the Σ9 (114)[1-10] symmetric tilt grain boundary in diamond-cubic Ge was studied in r²SCAN (remark: not checked against measurements), where its ideal work of cleavage of the bulk crystal on the GB planes equals 2.64 J/m^2.

(30-31)/(30-31) symmetric tilt interface with common [1-210] axis between two grains of hcp Zr was studied in r²SCAN (remark: not checked against measurements), where its ideal work of cleavage of the bulk crystal on the GB planes equals 3.56 J/m^2.

the Σ41 (338)[1-10] symmetric tilt grain boundary in bcc Nb was studied in r²SCAN (remark: not checked against measurements), where its ideal work of cleavage of the bulk crystal on the GB planes equals 5.11 J/m^2.

(30-32)/(30-32) symmetric tilt interface with common [1-210] axis between two grains of hcp Ti was studied in r²SCAN (remark: not checked against measurements), where its ideal work of cleavage of the bulk crystal on the GB planes equals 4.06 J/m^2.